## Sn5Ge (P1)
DFT (PBEsol) results
remark: doubtful
N(E) within ~0.4 eV of E<sub>F</sub>: 0.118 states/eV per atom

## aluminum sulfide (Al<sub>2</sub>S<sub>3</sub>) (R-3c), (0001)-oriented surface, slab thickness = 10.9 Å
DFT-LDA results
conduction band minimum below the vacuum level: 5.91 eV